Relaxed structures from a DFT study of Ca on Y's site next to N on O's site in Y2O3 (Ia-3)

They can include metastable forms, forms that only their symmetry keeps from distorting, and reference structures, such as a clean host or a free molecule. Many lattices were held, and may come from another functional. Learned potentials proposed many of the starting structures, and made any amorphous part.

A supercell with the defect (1 Ca, 1 N, 47 O and 31 Y atoms, charge +3, net moment 1 μB), relaxed in r2SCAN:
80
Lattice="0 10.6089 0 0 0 -10.6089 -10.6089 0 0" pbc="T T T"
N -8.302 0.56 -10.266
O -7.163 1.211 -9.821
O -3.806 3.93 -9.547
O -9.17 6.874 -9.498
O -1.415 9.152 -9.475
O -1.111 1.505 -9.248
O -9.562 3.91 -9.245
O -4.267 6.824 -9.243
O -6.509 9.136 -9.201
O -4.035 1.034 -9.111
O -6.663 4.224 -9.104
O -1.413 6.273 -9.117
Y -5.22 2.719 -8.245
Y -0.184 7.77 -8.197
Y -2.299 0 -7.96
Y -8.309 5.331 -7.915
Y -3.006 5.291 -7.934
Y -7.553 10.574 -7.76
Y -0.025 2.645 -7.66
Y -5.3 7.937 -7.613
O -9.256 0.946 -6.839
O -6.374 1.459 -6.776
O -1.375 4.255 -6.802
O -6.679 6.34 -6.798
O -3.925 9.55 -6.821
O -4.258 3.788 -6.675
O -9.575 6.758 -6.651
O -1.036 9.115 -6.654
O -1.483 1.378 -6.352
O -9.113 3.887 -6.367
O -3.811 6.673 -6.354
O -6.781 9.214 -6.291
Y -7.965 2.307 -5.288
Y -2.642 2.985 -5.305
Y -10.606 5.275 -5.292
Y -5.293 5.3 -5.297
Y -7.955 7.572 -5.289
Y -2.646 8.283 -5.298
Y -5.236 10.596 -5.296
Y -0.036 10.605 -5.274
O -3.797 1.378 -4.264
O -6.796 3.898 -4.284
O -1.486 6.667 -4.27
O -9.105 9.21 -4.296
O -6.659 1.022 -3.864
O -1.056 3.799 -3.93
O -6.337 6.774 -3.931
O -4.239 9.115 -3.936
O -9.513 1.47 -3.822
O -3.93 4.252 -3.812
O -9.226 6.326 -3.801
O -1.367 9.551 -3.793
Y -5.295 2.636 -3.001
Y -10.604 7.944 -2.994
Y -8.226 10.49 -2.76
Y -2.976 0.014 -2.679
Y -7.593 5.292 -2.712
Y -2.331 5.327 -2.672
Y -0.086 2.716 -2.378
Y -5.252 7.922 -2.365
O -1.387 1.137 -1.581
O -9.238 4.222 -1.513
O -3.911 6.356 -1.492
O -6.606 9.518 -1.544
O -4.297 1.454 -1.364
O -6.322 3.844 -1.388
O -1.046 6.819 -1.376
O -9.489 9.099 -1.39
O -1.506 3.968 -1.051
O -6.792 6.643 -1.063
O -3.754 9.227 -1.04
O -8.781 1.208 -0.751
Y -7.89 8.229 -0.131
Y -5.211 10.503 -0.05
Ca -0.221 10.55 -0.133
Y -2.659 2.326 -0.016
Y -7.941 3.277 -0.014
Y -5.238 5.318 -0.016
Y -0.036 5.337 -0.033
Y -2.637 7.611 0

A supercell with the defect (1 Ca, 1 N, 47 O and 31 Y atoms, charge +3, net moment 1 μB), relaxed in HSE06:
80
Lattice="0 10.6089 0 0 0 -10.6089 -10.6089 0 0" pbc="T T T"
N -8.292 0.563 -10.269
O -7.176 1.206 -9.824
O -3.809 3.931 -9.546
O -9.176 6.885 -9.497
O -1.414 9.147 -9.471
O -1.116 1.509 -9.243
O -9.562 3.923 -9.244
O -4.266 6.82 -9.241
O -6.508 9.141 -9.201
O -4.033 1.037 -9.117
O -6.664 4.219 -9.105
O -1.416 6.275 -9.116
Y -5.211 2.725 -8.243
Y -0.189 7.764 -8.198
Y -2.296 10.607 -7.958
Y -8.314 5.331 -7.912
Y -3.008 5.291 -7.932
Y -7.537 10.58 -7.753
Y -0.025 2.645 -7.653
Y -5.299 7.935 -7.609
O -9.246 0.947 -6.836
O -6.367 1.462 -6.777
O -1.377 4.253 -6.799
O -6.682 6.342 -6.794
O -3.924 9.548 -6.817
O -4.253 3.791 -6.675
O -9.575 6.753 -6.653
O -1.039 9.114 -6.656
O -1.476 1.375 -6.35
O -9.117 3.887 -6.364
O -3.816 6.672 -6.354
O -6.776 9.214 -6.293
Y -7.964 2.306 -5.284
Y -2.643 2.985 -5.305
Y -5.295 5.299 -5.296
Y 0.001 5.277 -5.292
Y -7.956 7.569 -5.29
Y -2.646 8.284 -5.297
Y -5.233 10.593 -5.292
Y -0.033 10.599 -5.277
O -3.8 1.376 -4.262
O -6.794 3.898 -4.277
O -1.484 6.668 -4.266
O -9.106 9.208 -4.293
O -6.661 1.024 -3.868
O -1.062 3.805 -3.933
O -6.341 6.771 -3.93
O -4.237 9.114 -3.936
O -9.513 1.467 -3.817
O -3.931 4.249 -3.815
O -9.225 6.328 -3.804
O -1.365 9.549 -3.797
Y -5.296 2.636 -3.001
Y -10.604 7.942 -2.995
Y -8.227 10.485 -2.764
Y -2.974 0.014 -2.681
Y -7.593 5.293 -2.71
Y -2.333 5.329 -2.672
Y -0.096 2.723 -2.384
Y -5.252 7.921 -2.365
O -1.387 1.143 -1.584
O -9.241 4.22 -1.509
O -3.914 6.357 -1.489
O -6.604 9.514 -1.547
O -4.289 1.449 -1.367
O -6.329 3.848 -1.386
O -1.052 6.817 -1.375
O -9.482 9.093 -1.393
O -1.505 3.969 -1.055
O -6.789 6.645 -1.062
O -3.753 9.227 -1.04
O -8.765 1.201 -0.742
Y -7.884 8.231 -0.133
Y -5.205 10.503 -0.058
Ca -0.224 10.547 -0.136
Y -2.658 2.324 -0.015
Y -7.945 3.283 -0.013
Y -5.24 5.319 -0.016
Y -0.042 5.337 -0.033
Y -2.64 7.608 0

A supercell with the defect (1 Ca, 1 N, 47 O and 31 Y atoms, charge +3, net moment 1 μB), relaxed in PBEsol:
80
Lattice="0 10.6089 0 0 0 -10.6089 -10.6089 0 0" pbc="T T T"
N -8.273 0.525 -10.284
O -7.163 1.202 -9.819
O -3.813 3.932 -9.545
O -9.177 6.878 -9.495
O -1.419 9.15 -9.472
O -1.12 1.503 -9.243
O -9.561 3.918 -9.243
O -4.263 6.814 -9.238
O -6.497 9.141 -9.199
O -4.032 1.04 -9.118
O -6.666 4.215 -9.109
O -1.416 6.274 -9.122
Y -5.214 2.724 -8.245
Y -0.191 7.762 -8.203
Y -2.295 10.608 -7.957
Y -8.317 5.33 -7.915
Y -3.012 5.293 -7.933
Y -7.542 10.58 -7.753
Y -0.027 2.647 -7.65
Y -5.299 7.937 -7.606
O -9.244 0.959 -6.824
O -6.369 1.458 -6.771
O -1.379 4.253 -6.795
O -6.683 6.342 -6.792
O -3.923 9.547 -6.811
O -4.254 3.796 -6.678
O -9.576 6.753 -6.653
O -1.041 9.12 -6.657
O -1.475 1.379 -6.352
O -9.122 3.89 -6.366
O -3.819 6.674 -6.355
O -6.774 9.213 -6.291
Y -7.966 2.304 -5.283
Y -2.645 2.99 -5.306
Y -5.296 5.302 -5.296
Y 0.001 5.279 -5.294
Y -7.957 7.566 -5.291
Y -2.646 8.289 -5.298
Y -5.235 10.594 -5.291
Y -0.034 10.603 -5.277
O -3.804 1.38 -4.261
O -6.79 3.899 -4.277
O -1.481 6.67 -4.265
O -9.111 9.207 -4.296
O -6.661 1.027 -3.866
O -1.066 3.81 -3.931
O -6.341 6.77 -3.93
O -4.234 9.12 -3.934
O -9.511 1.465 -3.82
O -3.929 4.249 -3.821
O -9.224 6.328 -3.809
O -1.367 9.549 -3.8
Y -5.296 2.638 -3.004
Y -10.603 7.943 -2.998
Y -8.231 10.484 -2.764
Y -2.978 0.017 -2.681
Y -7.59 5.295 -2.709
Y -2.33 5.33 -2.672
Y -0.096 2.725 -2.384
Y -5.252 7.921 -2.362
O -1.389 1.146 -1.579
O -9.24 4.216 -1.508
O -3.913 6.357 -1.485
O -6.6 9.513 -1.546
O -4.289 1.448 -1.368
O -6.33 3.854 -1.389
O -1.053 6.814 -1.378
O -9.481 9.097 -1.397
O -1.502 3.97 -1.056
O -6.784 6.653 -1.065
O -3.757 9.225 -1.044
O -8.774 1.193 -0.747
Y -7.882 8.241 -0.129
Y -5.204 10.501 -0.054
Ca -0.226 10.55 -0.133
Y -2.66 2.323 -0.014
Y -7.944 3.272 -0.013
Y -5.244 5.319 -0.014
Y -0.036 5.336 -0.036
Y -2.641 7.605 0

A supercell with the defect (1 Ca, 1 N, 47 O and 31 Y atoms, charge +3, net moment 1 μB), relaxed in RPBE:
80
Lattice="0 10.6089 0 0 0 -10.6089 -10.6089 0 0" pbc="T T T"
Y -2.636 7.612 -10.605
N -8.307 0.556 -10.263
O -7.16 1.214 -9.815
O -3.803 3.931 -9.551
O -9.162 6.88 -9.495
O -1.418 9.156 -9.475
O -1.109 1.511 -9.254
O -9.569 3.907 -9.247
O -4.27 6.83 -9.245
O -6.508 9.126 -9.199
O -4.038 1.027 -9.103
O -6.664 4.227 -9.098
O -1.406 6.273 -9.105
Y -5.223 2.716 -8.245
Y -0.176 7.778 -8.201
Y -2.299 0.001 -7.96
Y -8.311 5.332 -7.915
Y -3.006 5.289 -7.932
Y -7.561 10.566 -7.757
Y -0.026 2.643 -7.664
Y -5.301 7.935 -7.614
O -9.269 0.936 -6.855
O -6.379 1.46 -6.777
O -1.374 4.257 -6.807
O -6.676 6.333 -6.803
O -3.927 9.551 -6.83
O -4.264 3.778 -6.672
O -1.029 9.114 -6.652
O -9.577 6.769 -6.647
O -9.109 3.889 -6.364
O -1.491 1.376 -6.347
O -3.806 6.668 -6.349
O -6.786 9.213 -6.284
Y -0.039 -0.001 -5.273
Y -7.966 2.306 -5.289
Y -2.642 2.984 -5.305
Y -10.606 5.276 -5.295
Y -5.293 5.299 -5.297
Y -7.956 7.57 -5.288
Y -2.644 8.282 -5.301
Y -5.235 10.595 -5.299
O -3.793 1.375 -4.27
O -6.802 3.899 -4.289
O -1.491 6.664 -4.274
O -9.101 9.213 -4.302
O -6.656 1.019 -3.857
O -1.052 3.794 -3.934
O -6.333 6.779 -3.932
O -4.242 9.107 -3.941
O -9.512 1.476 -3.825
O -3.932 4.255 -3.804
O -9.229 6.321 -3.794
O -1.365 9.554 -3.786
Y -5.296 2.634 -2.999
Y -10.603 7.944 -2.993
Y -8.225 10.487 -2.763
Y -2.975 0.016 -2.681
Y -7.593 5.291 -2.711
Y -2.331 5.328 -2.671
Y -0.083 2.719 -2.379
Y -5.25 7.921 -2.367
O -1.385 1.14 -1.594
O -6.596 9.519 -1.555
O -9.237 4.228 -1.516
O -3.912 6.353 -1.495
O -4.301 1.459 -1.359
O -6.317 3.837 -1.386
O -1.042 6.829 -1.372
O -9.492 9.09 -1.387
O -6.798 6.639 -1.056
O -1.509 3.975 -1.043
O -3.739 9.233 -1.033
O -8.788 1.213 -0.758
Y -7.888 8.23 -0.129
Ca -0.226 10.544 -0.138
Y -2.659 2.328 -0.017
Y -7.942 3.279 -0.013
Y -5.239 5.318 -0.015
Y -0.032 5.341 -0.034
Y -5.205 10.498 -0.047
